## MgIr2O6 (P-421m)
r2SCAN results
electronic density of states near the Fermi level (within about 0.4 eV): 0.540 states/eV per atom
ΔE vs. P42/mnm order: 73.99 meV/atom

## Mo3NbSe7Te (P3m1), +2% biaxial strain parallel to (0001)
r2SCAN-L results
remark: doubtful: the average over energy may be far from the value at the Fermi level itself, and can even change the other way
electronic density of states near the Fermi level (within about 0.4 eV): 0.254 states/eV per atom

## HfMo2Si8Ti (P2)
WC results
electronic density of states near the Fermi level (within about 0.4 eV): 0.351 states/eV per atom

## CoGeSi (Pnma), -2% [010] uniaxial strain
N12 results
electronic density of states near the Fermi level (within about 0.4 eV): 0.553 states/eV per atom
energy relative to the unstrained structure: 2.030 meV/atom
uniaxial stress (tension positive): -1.877 GPa

## C12H16Cl2AgN4O2 (P-1)
r2SCAN+D3(BJ) results
remark: doubtful: a missing or small moment may come from starting with too little spin, or none
electronic density of states near the Fermi level (within about 0.4 eV): 0.073 states/eV per atom

## AlIn5P3Sb3 (Amm2), under uniaxial strain of +2.4% in the [010] direction, other dimensions fixed
HSE06 results
electronic density of states near the Fermi level (within about 0.4 eV): 0.303 states/eV per atom
energy relative to the unstrained structure: 5.259 meV/atom
uniaxial stress (tension positive): 2.842 GPa

## CoNi4PtW6 (Amm2), -1.5% biaxial strain parallel to (100)
OFR2 results
electronic density of states near the Fermi level (within about 0.4 eV): 0.777 states/eV per atom
energy relative to the unstrained structure: 12.17 meV/atom
mean biaxial stress (tension positive): -9.774 GPa

## C2HfV2 (Imm2)
PBEsol results
electronic density of states near the Fermi level (within about 0.4 eV): 0.591 states/eV per atom
ΔE vs. Immm order: 174.8 meV/atom

## PtSe6Te2Zr3 (P3m1), at p = 4.5 GPa
rev-vdW-DF2 results
electronic density of states near the Fermi level (within about 0.4 eV): 0.287 states/eV per atom

## AlC2Hf7N2 (Pmm2)
BEEF-vdW results
electronic density of states near the Fermi level (within about 0.4 eV): 0.496 states/eV per atom

## Al3Cu6NbTi2 (P4/mmm)
r2SCAN results
electronic density of states near the Fermi level (within about 0.4 eV): 0.471 states/eV per atom
spin polarization near the Fermi level: 11.59 %
max. atomic spin moment ms: 0.759 μB

## MoNb2TaW12 (Fmmm), at p = 4 GPa
BEEF-vdW results
electronic density of states near the Fermi level (within about 0.4 eV): 0.431 states/eV per atom

## Co3NiS4Se4 (C2/m)
MS-PBEl results
electronic density of states near the Fermi level (within about 0.4 eV): 0.479 states/eV per atom

## AlPu3 (P4mm), +1.2% biaxial strain parallel to (001)
r2SCAN results
electronic density of states near the Fermi level (within about 0.4 eV): 1.337 states/eV per atom
max. atomic spin moment ms: 4.484 μB

## W2Co4CuNi (P4/nmm)
r2SCAN results
electronic density of states near the Fermi level (within about 0.4 eV): 0.823 states/eV per atom

## CrNi6W (Pmm2), -1% [010] uniaxial strain
vdW-DF2 results
electronic density of states near the Fermi level (within about 0.4 eV): 0.910 states/eV per atom
max. atomic spin moment ms: 1.134 μB